{"formula": "Ba3CoScO6", "sg": "R-3c", "case": "at 600 K", "xc": "r2SCAN+U", "lattice thermal conductivity within one 100 nm grain (a) [W/(m K)]": 1.9, "lattice thermal conductivity within one 100 nm grain (b) [W/(m K)]": 1.9, "lattice thermal conductivity within one 100 nm grain (c) [W/(m K)]": 5.4}
{"formula": "KLi4NbO5", "sg": "P-1", "case": "at 600 K", "xc": "r2SCAN meta-GGA", "lattice thermal conductivity within one 100 nm grain (a) [W/(m K)]": 1.9, "lattice thermal conductivity within one 100 nm grain (b) [W/(m K)]": 1.5, "lattice thermal conductivity within one 100 nm grain (c) [W/(m K)]": 1.4}
{"formula": "trigonal WAlInO₆", "sg": "P-31c", "case": "calculated at 600 K", "xc": "r2SCAN meta-GGA", "lattice thermal conductivity within one 100 nm grain (a) [W/(m K)]": 3.4, "lattice thermal conductivity within one 100 nm grain (b) [W/(m K)]": 3.4, "lattice thermal conductivity within one 100 nm grain (c) [W/(m K)]": 2.9}
{"formula": "distorted infinite-layer FeCaO₂", "case": "calculated at 300 K", "xc": "r2SCAN+U", "lattice thermal conductivity within one 100 nm grain (a) [W/(m K)]": 6.8, "lattice thermal conductivity within one 100 nm grain (b) [W/(m K)]": 6.8, "lattice thermal conductivity within one 100 nm grain (c) [W/(m K)]": 4.5}
{"formula": "RbMgAuSe2", "sg": "Cmme", "case": "at 300 K", "xc": "r2SCAN+rVV10", "lattice thermal conductivity within one 100 nm grain (a) [W/(m K)]": 0.93, "lattice thermal conductivity within one 100 nm grain (b) [W/(m K)]": 0.35, "lattice thermal conductivity within one 100 nm grain (c) [W/(m K)]": 0.49}
{"formula": "trigonal MgSr₂BaSi₂O₈", "sg": "P-3m1", "case": "calculated at 600 K", "xc": "r2SCAN meta-GGA", "lattice thermal conductivity within one 100 nm grain (a) [W/(m K)]": 1.5, "lattice thermal conductivity within one 100 nm grain (b) [W/(m K)]": 1.5, "lattice thermal conductivity within one 100 nm grain (c) [W/(m K)]": 1.5}
{"formula": "hexagonal BaInBO₃F₂", "sg": "P6₃/m", "case": "calculated at 300 K", "xc": "r2SCAN meta-GGA", "lattice thermal conductivity within one 100 nm grain (a) [W/(m K)]": 1.0, "lattice thermal conductivity within one 100 nm grain (b) [W/(m K)]": 1.0, "lattice thermal conductivity within one 100 nm grain (c) [W/(m K)]": 1.6}
{"formula": "tetragonal Ba₄RbSb₃O", "sg": "I4/mcm", "case": "calculated at 600 K", "xc": "r2SCAN+rVV10", "lattice thermal conductivity within one 100 nm grain (a) [W/(m K)]": 0.48, "lattice thermal conductivity within one 100 nm grain (b) [W/(m K)]": 0.48, "lattice thermal conductivity within one 100 nm grain (c) [W/(m K)]": 0.57}